Computed values

PBEsol run on VRbBr6 (F-43m), in the CsVBr6 lattice finished: optical transition energy (median) = 1.058 eV
HSE06 run on Cu4ZrMg2Ge (P4/mmm) finished: average DOS within approximately ±0.2 eV of the Fermi level = 0.301 states/eV per atom